According to r2SCAN, Cd2Ru2LaB (space group P4/mmm) has an electronic DOS in a window of about ±0.2 eV centered on the Fermi energy of 0.616 states/eV per atom.